r²SCAN+rVV10 gives a C atom (in C7H11NZr; bonded to H, 2 C and Zr; one of 5 alike) of the adsorbed product of the step O-H* + O-Zr(C5H5)(NMe2)2* → (O)2Zr(C5H5)(NMe2)* + HNMe2 (earlier: ZrCp(NMe2)3 binds at O-H and loses NMe2 as HNMe2) on hydroxylated α-Al2O3(0001), with 15.3 bridging OH per nm² (coverage 0.73 per nm²) (remark: the product may have lower forms) a C–H bond length of 1.08 Å, a bond distance R(C–C) of 1.41 Å, a C–Zr bond length of 2.76 Å and a perpendicular height above the outermost heavy atom of the adsorbate-free substrate of 2.7 Å.

r²SCAN+rVV10 predicts that a C atom (in C11H20O2; bonded to H and 2 C) of reacted 2,2,6,6-tetramethyl-3,5-heptanedione (enol) (turned into C12H23O2 (with CH3 from the slab, on Si)) on amorphous SiO₂ terminated with 2.1 OSiMe3 and 2.1 OH per nm² (adsorbate coverage of 0.69 per nm²) (remark: one small patch, and a learned potential made the glass; the surface is metastable, as it has a lower form; other products may be lower) has a C–H bond length of 1.08 Å, a shortest C-C bond distance of 1.34 Å, a d_max(C–C) of 1.51 Å and a perpendicular height above the outermost heavy atom of the adsorbate-free substrate of 1.7 Å.

r²SCAN+rVV10 predicts that a C atom (bonded to 3 H and C) of intact adsorbed EtSH on bare Cu2O(111) (coverage 0.81 per nm²) (remark: another termination may be more stable; the surface is metastable, as it has a lower form) has a C–H bond length of 1.09 Å, a bond distance R(C–C) of 1.52 Å and a perpendicular height above the outermost heavy atom of the adsorbate-free substrate of 2.6 Å.

r²SCAN+rVV10 gives a C atom (in CH3; bonded to 3 H, and to 3 Co of the surface) of the adsorbed product of the step NMe2* → NMe* + CH3* (earlier: NMe2 is adsorbed alone) on bare Co(0001) (coverage 1.19 per nm²) (remark: the product may have lower forms) a C–H bond length of 1.11 Å, a shortest C–Co bond length to the surface of 2.15 Å, a maximum C–Co bond distance to the substrate of 2.18 Å and a perpendicular height above the outermost heavy atom of the adsorbate-free substrate of 1.7 Å.

r²SCAN+rVV10 predicts that a C atom (bonded to H, 2 C and Co, and to Mo of the surface; one of 2 alike) of intact adsorbed CoCp2 on adsorbate-free Mo(110) (adsorbate coverage of 0.89 per nm²) (remark: partly dissociated, with a bond stretched by over 18%) has a C–H bond length of 1.08 Å, a shortest C-C bond distance of 1.45 Å, a d_max(C–C) of 1.48 Å, a C–Co bond length of 2.07 Å, a C–Mo bond length to the surface of 2.67 Å and a perpendicular height above the outermost heavy atom of the adsorbate-free substrate of 2.7 Å.

r²SCAN+rVV10 predicts that a C atom (in C4H10AlO; bonded to 3 H and C; one of 2 alike) of the adsorbed product of the step O-H* + AlMe2(OiPr) → O-AlMe(OiPr)* + CH4 on amorphous HfO₂ with a surface OH density of 6.7 nm⁻² (adsorbate coverage of 0.84 per nm²) (remark: one small patch, and a learned potential made the glass; the product may have lower forms) has a C–H bond length of 1.09 Å, a bond distance R(C–C) of 1.52 Å and a perpendicular height above the outermost heavy atom of the adsorbate-free substrate of 1.2 Å.

r²SCAN+rVV10 predicts that a C atom (in a molecule with no bond to the surface; bonded to 3 H and C; one of 6 alike) of intact adsorbed Mo(NtBu)2(NMe2)2 on β-Si₃N₄ (0001) facet functionalized with NH₂ at 6.0/nm² and NH at 6.0/nm² (adsorbate coverage of 0.67 per nm²) has a C–H bond length of 1.09 Å, a bond distance R(C–C) of 1.53 Å and a perpendicular height above the outermost heavy atom of the adsorbate-free substrate of 5.1 Å.

r²SCAN+rVV10 predicts that a C atom (in C12H10Co2O6; bonded to H, 2 C and 2 Co) of reacted dicobalt hexacarbonyl tert-butylacetylene (rearranged) on bare AlN(10-10) (coverage 0.59 per nm²) (remark: other products may be lower) has a C–H bond length of 1.09 Å, a shortest C-C bond distance of 1.43 Å, a d_max(C–C) of 1.46 Å, a shortest C–Co bond of 2.09 Å, a maximum bond distance r_max(C–Co) of 2.14 Å and a perpendicular height above the outermost heavy atom of the adsorbate-free substrate of 3.8 Å.

r²SCAN+rVV10 gives a C atom (bonded to 2 H and 2 C; one of 2 alike) of intact adsorbed Ru(EtCp)2 on adsorbate-free Cu(100) (adsorbate coverage of 0.99 per nm²) (remark: partly dissociated, with a bond stretched by over 18%) a C–H bond length of 1.10 Å, a shortest C-C bond distance of 1.50 Å, a d_max(C–C) of 1.53 Å and a perpendicular height above the outermost heavy atom of the adsorbate-free substrate of 2.8 Å.

r²SCAN+rVV10 predicts that a C atom (bonded to 3 H and Ga) of intact adsorbed GaMe3 on clean (100) facet of the cubic polymorph of TaN (distorted structure) (adsorbate coverage of 0.65 per nm²) (remark: the thin slab distorts; the surface is metastable, as it has a lower form) has a C–H bond length of 1.09 Å, a C–Ga bond length of 1.98 Å and a perpendicular height above the outermost heavy atom of the adsorbate-free substrate of 2.5 Å.

r²SCAN+rVV10 gives a C atom (in C2H3O2; bonded to 3 H and C) of the adsorbed product of the step OH* + AcOH → OAc* + H2O on OH-terminated bixbyite In₂O₃(111) with a bridging OH density of 3.4 nm⁻² (adsorbate coverage of 0.56 per nm²) (remark: the product may have lower forms) a C–H bond length of 1.09 Å, a bond distance R(C–C) of 1.51 Å and a perpendicular height above the outermost heavy atom of the adsorbate-free substrate of 2.7 Å.

r²SCAN+rVV10 gives a C atom (bonded to 2 H, O and C; one of 4 alike) of intact adsorbed Si(OEt)4 on hydroxylated monoclinic ZrO₂ (1̄11) facet with 4.5 μ-OH groups per nm² (adsorbate coverage of 0.75 per nm²) (remark: a bond of the surface opens) a C–H bond length of 1.09 Å, a C–O bond length of 1.45 Å, a bond distance R(C–C) of 1.51 Å and a perpendicular height above the outermost heavy atom of the adsorbate-free substrate of 1.7 Å.

r²SCAN+rVV10 gives a C atom (in C2H5; bonded to 2 H and C, and to In of the surface) of the adsorbed product of the step ZnEt2 → ZnEt* + Et* on clean InAs(110) (adsorbate coverage of 0.64 per nm²) (remark: the product may have lower forms) a C–H bond length of 1.09 Å, a bond distance R(C–C) of 1.52 Å, a C–In bond length to the surface of 2.19 Å and a perpendicular height above the outermost heavy atom of the adsorbate-free substrate of 1.7 Å.